Simulation summary

r2SCAN on HSE06 geometries run on c-BN, Mg atom occupying a B lattice site adjacent to H in an interstitial position (Mg_B–Hᵢ), charge -1, spin 1/2, about C3v symmetry, nucleus: B with 4 N at 1.51 to 1.61 Å and 1 H at 1.61 Å, 1.61 Å from the atom with the most spin, mean of 3 alike (remark: this charge is never the stable one; in a test radical the isotropic part was over 25% off the all-electron value) finished: a_iso(¹¹B) = -0.18 MHz, A_dip(¹¹B) (A∥ = A_iso + 2A_dip) = 1.90 MHz